Simulation summary

Q: What does r2SCAN with spin–orbit coupling give for MgGa2 (Pbam, no. 55) (r2SCAN-optimized geometry with lattice parameters c < a < b)?
A: The ballistic conductance per area (across the (111) plane) is 0.495 ×10¹⁵ S/m².

Task: estimate the r2SCAN+rVV10 result for HfO2 with the monoclinic P21/c structure, Nd acceptors on 18.8% of the cation sublattice, O-site vacancies (4.69%) providing charge compensation (fully relaxed, single Hf26Nd6O61 SQS).
Answer: effective coordination number of Nd 6.5, mean bond length of Nd 2.356 Å, effective coordination number of Hf 6.3, mean bond length of Hf 2.119 Å, effective coordination number of O 3.2 and mean bond length of O 2.141 Å